Simulation summary

| formula | space group | theory | result | expt. |
|---|---|---|---|---|
| Pd2AlGe2 | #164 | r2SCAN meta-GGA | ρ_calc 7.59 g/cm^3; energy above the convex hull of competing phases 246 meV/atom; cohesive energy (E_coh) 4.20 eV per atom; N(EF) 0.61 per eV per atom | - |
| SbSe2 | #12 | r2SCAN+rVV10 | ρ_calc 5.25 g/cm^3; energy above the convex hull of competing phases 24 meV/atom; cohesive energy (E_coh) 2.93 eV per atom | - |
| ordered In2Se2.5S0.5 | #44 | r2SCAN+rVV10 | ρ_calc 5.54 g/cm^3; energy above the convex hull of competing phases 13 meV/atom; cohesive energy (E_coh) 3.39 eV per atom | - |
| Ta4C2As | P63/mmc | DFT (PBEsol) | ρ_calc 14.20 g/cm^3; energy above the convex hull of competing phases 23 meV/atom; N(EF) 0.34 per eV per atom | - |
| Mg2Ni3Cu | R-3m | r2SCAN meta-GGA | ρ_calc 6.09 g/cm^3; energy above the convex hull of competing phases 19 meV/atom; cohesive energy (E_coh) 3.68 eV per atom; N(EF) 0.71 per eV per atom | - |
| KLiAu | #129 | r2SCAN meta-GGA | ρ_calc 4.98 g/cm^3; energy above the convex hull of competing phases 57 meV/atom; cohesive energy (E_coh) 2.25 eV per atom; N(EF) 0.47 per eV per atom | - |
| trirutile-type Bi2MgO6 | - | r2SCAN meta-GGA | ρ_calc 7.81 g/cm^3; energy above the convex hull of competing phases 14 meV/atom; cohesive energy (E_coh) 3.98 eV per atom | - |
| Y4PoTe5 | #43 | r2SCAN+rVV10 | ρ_calc 5.71 g/cm^3; energy above the convex hull of competing phases 0 meV/atom; cohesive energy (E_coh) 4.86 eV per atom | - |
| ScAlO3 | #148 | r2SCAN meta-GGA | ρ_calc 3.97 g/cm^3; energy above the convex hull of competing phases 70 meV/atom; cohesive energy (E_coh) 6.74 eV per atom | ScAlO3 (perovskite, Pnma): density 4.28 g/cm³ |
| CaLaGe3 | #70 | r2SCAN meta-GGA | ρ_calc 5.06 g/cm^3; energy above the convex hull of competing phases 15 meV/atom; cohesive energy (E_coh) 4.28 eV per atom; N(EF) 0.04 per eV per atom | - |
| Li3NbO4 | #13 | r2SCAN meta-GGA | ρ_calc 3.97 g/cm^3; cohesive energy (E_coh) 5.44 eV per atom | - |
| FeCo4Ge | #67 | r2SCAN meta-GGA | ρ_calc 8.79 g/cm^3; energy above the convex hull of competing phases 84 meV/atom; cohesive energy (E_coh) 4.63 eV per atom; N(EF) 0.63 per eV per atom | - |
| Y2BiTaO7 | C2221 | DFT (PBEsol) | ρ_calc 7.56 g/cm^3; energy above the convex hull of competing phases -2 meV/atom | - |
| CsKPtTe3 | #2 | r2SCAN+rVV10 | ρ_calc 5.46 g/cm^3; energy above the convex hull of competing phases 35 meV/atom; cohesive energy (E_coh) 3.38 eV per atom | - |
| Cu3BS3 | #62 | r2SCAN+rVV10 | ρ_calc 4.56 g/cm^3; energy above the convex hull of competing phases 75 meV/atom; cohesive energy (E_coh) 4.28 eV per atom | - |
| Ruddlesden–Popper Ba3Sn2O7 | - | r2SCAN meta-GGA | ρ_calc 6.81 g/cm^3; energy above the convex hull of competing phases -1 meV/atom; cohesive energy (E_coh) 5.26 eV per atom | - |